formula & system & theory & remark & adsorption energy (negative if bound) [eV] \\
\hline
adsorption structure of SiH$_2$I$_2$ on dehydrated a-SiO$_2$ bearing 1.4 free OH nm⁻² and strained, surface-exposed silicon atoms & adsorbed without dissociation, 0.69/nm² & r2SCAN+rVV10 & this method missed its lab check; one small patch, and a learned potential made the glass; the surface is metastable, as it has a lower form; at best metastable, as a reacted form is lower in r2SCAN+rVV10 & -0.66 \\